First-principles data

* orthorhombic dicalcium germanide: r2SCAN meta-GGA magnetic moment 0.00 μB per atom